DFT results

| formula | symmetry | system | theory | remark | result |
|---|---|---|---|---|---|
| β-Si3N4(0001) with 6.0 NH2 and 6.0 NH per nm² | - | N atom (in C7H13HfN2; bonded to 2 H and Hf; donating an H bond to N) of the adsorbed product of the step N-Hf(C5H5)(NMe2)2* + NH3 → N-Hf(C5H5)(NH2)(NMe2)* + HNMe2 (earlier: HfCp(NMe2)3 binds at N-H and loses NMe2 as HNMe2), coverage 0.67 per nm² | HSE06 ΔSCF on r2SCAN+rVV10 geometries | its lab check passed, but had no case like this; the product may have lower forms | EB(N 1s) (adsorbate-free surface E_vac = 0, calibrated to one experimental line) 401.39 eV; N 1s CLS relative to the substrate component 0.96 eV |
| TiO₂ in non-crystalline form | - | reaction Ti-O + H2 → Ti-H + H-O of one molecule with one Ti-O bond, attack on Ti bonded to 5 O, cleaving one 1.82 Å bond to O that bridges 2 Ti at 146°, site chosen for low product energy | transition-state theory on r2SCAN+rVV10 | not checked against measurements; a learned potential made the glass; other bonds change too; the search is unsure in glasses with a metal; reducing the cations instead may be far more favourable; the attacked bond doesn't fully break; no tunnelling or back reaction | base-10 logarithm of the unimolecular rate constant in s⁻¹ for reaction of the pre-reactive complex at 400 °C 8.0; base-10 logarithm of the per-bond reaction rate in s⁻¹ under equilibrium with the gas phase (p = 1 bar, T = 400 °C) -4.9; base-10 logarithm of the unimolecular rate constant in s⁻¹ for reaction of the pre-reactive complex at 900 °C 10.2; base-10 logarithm of the per-bond reaction rate in s⁻¹ under equilibrium with the gas phase (p = 1 bar, T = 900 °C) -0.1 |
| low-density amorphous structure of InGaZnO₄ at 4.75 grams per cubic centimetre | - | Zn atom (bonded to 4 O; 3.52 Å from the defect) at an O vacancy (charge +2; the missing O was bonded to 1 In and 2 Ga; nearest metals In at 2.5 Å, Ga at 2.6 Å, Ga at 2.8 Å, Zn at 3.3 Å and Zn at 3.3 Å) | LAK on r2SCAN geometries | such values missed their lab check; a learned potential made the glass | ⁶⁷Zn C_Q 46.2 MHz |
| a-In-Ga-O (cation ratio In:Ga = 1:1) | - | Ga atom (bonded to 4 O; 2.63 Å from the defect) at interstitial H (charge +1; as a hydroxyl; nearest metals Ga at 2.5 Å, Ga at 2.6 Å, In at 2.7 Å, In at 3.0 Å and In at 3.0 Å) | LAK on r2SCAN geometries | such values missed their lab check; a learned potential made the glass | ⁷¹Ga quadrupole coupling constant (C_Q) 9.7 MHz |
| amorphous Al₂O₃ with 7.2 OH groups/nm² | - | O atom (in CO2; bonded to C; accepting 2 H bonds from O) of reacted CO2 (turned into CHO3 (with OH from the slab, on Al)), coverage = 0.90/nm2 | PBEsol ΔSCF on r2SCAN+rVV10 geometries | not checked against measurements; one small patch, and a learned potential made the glass; the surface is metastable, as it has a lower form; other products may be lower | O 1s binding energy minus that of O bonded to C in gaseous CO₂ -4.09 eV |
| gaseous InOCl | - | name: chlorooxoindium | ωB97M-V without VV10//ωB97X-D3(BJ) | not checked against measurements | α_iso (static, electronic) 7.88 Å³ |
| ordered Hf₀.₅Zr₀.₅O₂ | Pc | nearest-neighbor Oᵢ–Oᵢ pair, polar orthorhombic phase, Hf and Zr in alternate (001) planes, charge +1, spin 1/2, about C1 symmetry, nucleus: Hf with 8 O at 2.05 to 2.36 Å, 2.19 Å from the atom with the most spin | DD-PBE0 on HSE06 geometries | this charge is never the stable one; the isotropic part lacks core polarization | A_iso(¹⁷⁷Hf) -8.72 MHz; axial hyperfine constant b of hafnium-177 with A∥ = a + 2b -0.33 MHz |
| a-InGaZnO (In:Ga:Zn = 5:1:6) | - | In atom (bonded to 5 O at 2.08 to 2.27 Å), undefected host, quenched structure no. 3 | LAK on r2SCAN geometries | such values missed their lab check, which had only other elements; a learned potential made the glass | ¹¹⁵In quadrupolar coupling constant C_Q 262 MHz |
| gas-phase ligand exchange Cu(dmap)2 + BH3 → CuH(dmap) + BH2OCH(CH2N(CH3)2)(CH3) | - | dmap: 1-dimethylamino-2-propoxide | ωB97X-D3(BJ) | - | length of the newly formed Cu–H bond in the first product 1.52 angstrom; Mayer's bond order for the new copper-hydrogen bond in the first-listed product 0.94; Hirshfeld partial charge on the Cu atom of the first product 0.47 e; B–O internuclear separation for the new bond in the second-listed product 1.45 angstrom; second-product Mayer bond order for the newly created B–O bond 1.68; Hirshfeld charge at the B center of the second product 0.02 e |
| β-Ga₂O₃ | C2/m | point defect Zn_Ga, most favourable atomic arrangement for each defect charge | HSEsol | the supercell may bias an open shell's anisotropy; not checked against measurements | lowest principal elastic dipole moment at charge 0 (positive sign: defect expands the lattice) 3.2 eV; middle principal value of the elastic dipole tensor Pij at q = 0 (positive = expands the crystal) 4.2 eV; highest principal component of the elastic dipole tensor, P_max (charge state 0, positive for expansion of the host) 4.4 eV |
| SiO₂(101) surface (α-cristobalite) bearing 4.9 OH/nm² as single silanols | - | reaction O-H* + SiH2(NHtBu)2 → O-SiH2(NHtBu)* + tBuNH2 (first ligand exchange), surface cell area 1.63 nm² | RPBE//r2SCAN+rVV10 | r2SCAN+rVV10 missed its lab check on barriers | activation barrier from the adsorbed state 0.49 eV; ETS − E(separated reactants) 0.51 eV; reverse activation energy from the adsorbed products 1.04 eV; Ea,overall incl. desorption (largest energy increase from any state to a later one) 0.51 eV |
| Y2Ni12As7 | P-6 | r2SCAN structure | r2SCAN meta-GGA | - | ballistic-limit conductance per cross-sectional area, current crossing the (0001) plane 0.401 ×10¹⁵ S/m²; ballistic-limit conductance per cross-sectional area, current crossing the (10-10) plane 0.181 ×10¹⁵ S/m²; ballistic-limit conductance per cross-sectional area, current crossing the (11-20) plane 0.182 ×10¹⁵ S/m²; ballistic-limit conductance per cross-sectional area, current crossing the (10-11) plane 0.378 ×10¹⁵ S/m² |
| wurtzite-phase GaN in which 2.08% vacancies on the cation sublattice are compensated by 2.08% vacancies on the nitrogen sublattice | - | unstrained Ga₄₇N₄₇ supercell | DFT-LDA | not checked against measurements; the gap is narrow, which makes responses unsure | kt^2 1.6 % |
| Ga,F-codoped polar orthorhombic ZrO₂ (Pca2₁) with Ga on 6.25% of cation sites and F on 3.12% of anion sites | - | no applied stress, one SQS realization with cell contents Zr₃₀Ga₂O₆₂F₂ | HSE06 hybrid DFT | not checked against measurements | ε∞ (mean) 4.57 |
| clean ruthenium (0001) surface | - | reaction [C2H3O2]* + HfCp(NMe2)3 → NMe2* + [C2H3O2]Hf(C5H5)(NMe2)2* (HfCp(NMe2)3 = (cyclopentadienyl)tris(dimethylamido)hafnium) at a full inhibitor layer of acetic acid (bound by AcOH → C2H3O2* + ½ H2; 7.6 per nm²), less one molecule per cell,, 1.57 nm² surface unit cell, gas-phase pressure of 10 Pa | transition-state theory on r2SCAN+rVV10 | not checked against measurements; from a constrained structure, not a true saddle; with estimated vibrations | log10 of the forward prefactor in s⁻¹ at 250 °C, with the adsorbed state as the initial state 8.4; log10(k/s⁻¹) from the adsorbed state at 250 °C -26.6 |
| He–Na pair (neutral atoms, isolated) | - | lowest state found, V(r)/(Z_1Z_2e²/4πε_0r) | scalar-relativistic r2SCAN | not checked against measurements | screening function χ at an internuclear separation of 0.6 Å 0.106; screening function χ at an internuclear separation of 0.7 Å 0.0829; screening function χ at an internuclear separation of 0.8 Å 0.0623; screening function χ at an internuclear separation of 0.9 Å 0.0455; screening function χ at an internuclear separation of 1 Å 0.0327; screening function χ at an internuclear separation of 1.1 Å 0.0233 |
| rutile TiO₂ with 5 Ti replaced by Zr in a supercell of 8 formula units | - | one quasi-random cell, stress-free, space group Imm2 | DFT (PBEsol) | not checked against measurements | lowest Γ-point optical phonon frequency (24-atom cell, no LO-TO splitting) 45 cm^-1; ω_max(Γ) (optical modes, 24-atom cell, no LO-TO splitting) 785 cm^-1 |
| an extra Co atom in amorphous CaMgSi2O6 | - | Fermi level at mid-gap | DD-PBE0 on r2SCAN geometries | not checked against measurements; a learned potential made the glass | energetically favoured charge state 2 e |
| beta-SiC | - | nearest-neighbor v_C–v_C pair, most favourable atomic arrangement for each defect charge | HSE06 hybrid DFT | not checked against measurements | formation enthalpy change ΔHf of the defect (q = +2, EF = E_VBM) at -1.5% hydrostatic volumetric strain -64 meV; formation enthalpy change ΔHf of the defect (q = +2, EF = E_VBM) at +1.5% hydrostatic volumetric strain 42 meV; formation energy shift for q = +2 at EF = EV under -2% in-plane biaxial strain on (001), energetically preferred orientation -148 meV; formation energy shift for q = +2 at EF = EV under +2% in-plane biaxial strain on (001), energetically preferred orientation 244 meV; strain-induced shift in formation energy for the lowest-energy defect orientation, uniaxial stress along [110], -1% strain, q = +2, EF = E_VBM -14 meV; strain-induced shift in formation energy for the lowest-energy defect orientation, uniaxial stress along [110], +1% strain, q = +2, EF = E_VBM -46 meV |
| clean Si₀.₅Ge₀.₅(001) 2x1 | - | reaction PH3(g) → PH2* + H* (dissociative adsorption) at the two atoms of one dimer (bare Si and bare Si), surface cell area 2.46 nm² | transition-state theory on rev-vdW-DF2//r2SCAN+rVV10 | r2SCAN+rVV10 missed its lab check on barriers; one random arrangement of the alloy | log₁₀ of the rate of crossing the barrier from the gas, per free site, in s⁻¹, at p = 1 Torr and T = 400 °C 4.5; log₁₀ of the rate of crossing the barrier from the gas, per free site, in s⁻¹, at p = 1 Torr and T = 600 °C 4.0; log₁₀ of the rate of crossing the barrier from the gas, per free site, in s⁻¹, at p = 1 Torr and T = 800 °C 3.8; log₁₀ of the rate of crossing the barrier from the gas, per free site, in s⁻¹, at p = 1 Torr and T = 1000 °C 3.6; log10 of the rate coefficient in s⁻¹ for crossing the barrier out of the adsorbed state at 400 °C 6.7; log10 of the rate coefficient in s⁻¹ for crossing the barrier out of the adsorbed state at 600 °C 8.1 |
| a free-standing (100) film of 6 cation layers cut from polar orthorhombic (Pca21) HfO2 | - | polar axis c, with 2 × (O added as a peroxide) on each face per 25 Å² cell | r2SCAN+rVV10 | not checked against measurements | diagonal component of the surface stress tensor along the 5.01 Å cell edge (tension positive) -1.40 N/m; surface stress in the in-plane direction orthogonal to the 5.01 Å edge of the surface cell (positive values tensile) -1.75 N/m; unsigned shear surface stress along the cell's 5.01 Å side 2.79 N/m |
| Si vacancy near the interface of SiO2 on Si(001) under 1.5% biaxial compression | - | 7.7 Å into Si from interface 1, 4-fold Si-coordinated site | TASK | one site in one model; the same calculation in HSE06 missed its lab check | Fermi energy relative to the Si VBM at which charge states 0 and -1 are equally stable 0.31 eV; Fermi energy relative to the Si VBM at which charge states -1 and -2 are equally stable 0.68 eV |
| amorphous In-Ga-Zn oxide (In:Ga:Zn = 10:1:1) | - | O atom (bonded to 3 In and 1 Zn; 2.82 Å from the defect) at an O vacancy (charge 0; the missing O was bonded to 2 In and 1 Zn; nearest metals In at 1.7 Å, In at 1.9 Å, Zn at 2.1 Å, In at 3.4 Å and In at 3.5 Å) | r2SCAN meta-GGA | such values missed their lab check; a learned potential made the glass; it may ionize in a larger cell | C_Q(¹⁷O) 1.71 MHz; asymmetry parameter of the nuclear quadrupole interaction 0.58 |
| CuAl₂(301) surface | I4/mcm | outer planes as cut: Cu/Al/Al/Cu at depths of 0.0/0.4/0.5/0.9 Å, axes: 6.0 × 6.0 × 4.9 Å | RPBE//rev-vdW-DF2 | not checked against measurements | γ_surf (at mid-range chemical potentials) 1.24 J/m2 |
| the reaction CH2CHCCH2* + O* → CH2CHCCH* + OH* on Mo(110) | - | - | optB88-vdW//rev-vdW-DF2 | not checked against measurements | reaction energy for separately adsorbed reactants and products 0.45 eV |
| SrZrO₃ with the perovskite structure | - | (001) layer biaxially strained by -1%, P21/m space group | DFT (PBEsol) | not checked against measurements | E(strained) − E(stress-free) 12.3 meV per formula unit; average biaxial stress (+ tensile, − compressive) -3.0 GPa |
| dissociation of adsorbed CO into C and O adatoms on the Si-terminated TaSi₂(10-12) surface | - | - | r2SCAN+rVV10//rev-vdW-DF2 | not checked against measurements; the surface itself rearranges | reaction energy for separately adsorbed reactants and products -1.00 eV |
| polar Pca2₁ phase of ZrO₂ with 9.38 cat.% Mn and compensating vacancies on 4.69% of O sites | - | no applied stress, one SQS realization with cell contents Zr₂₉Mn₃O₆₁ | DFT-LDA | not checked against measurements; a more distorted form of the stress-free polar phase is lower | ε∞ (mean) 5.64 |
| Te–Hg pair (neutral atoms, isolated) | - | lowest-energy electronic solution found | scalar-relativistic r2SCAN | - | HOMO level at 0.9 Å separation -1.99 eV; HOMO level at 1 Å separation -3.00 eV; HOMO level at 1.1 Å separation -5.33 eV; HOMO level at 1.2 Å separation -6.88 eV; HOMO level at 1.3 Å separation -6.56 eV; HOMO level at 1.4 Å separation -6.29 eV |
| I-adsorbed Cu(111) (θ = 13.7 I/nm², initially adsorbate-free surface) | - | reaction HI(g) → I(surface) + 1/2 H2(g), surface unit cell of 0.66 nm² | r2SCAN+rVV10 | this method missed its lab check; a rebuilt layer, which a real surface needn't reach; r2SCAN+rVV10's magnetism here may be an artefact | cumulative average reaction energy up to this coverage, starting from zero -1.06 eV |
| near-interface As dangling bond back-bonded to one Al, one Ga and one In in Al₂O₃/As-terminated In₀.₅Ga₀.₅As(001) | - | 1.1 Å into the In0.5Ga0.5As from interface 1, the upper As-terminated (001) face of In0.5Ga0.5As against Al2O3, total charge 0, reaction: among the atoms of As• + HF, a step that breaks F-H and forms As-H | r2SCAN meta-GGA | one path at one site in one model; a more direct path may be much lower; not checked against measurements | forward activation energy 0.04 eV; reverse energy barrier 0.76 eV |
| bond cleavage in gaseous IrHF₃⁻ yielding IrHF₂⁻ and a neutral F atom | - | - | ωB97M-V//ωB97X-D3(BJ) | not checked against measurements | D(0 K) 4.18 eV |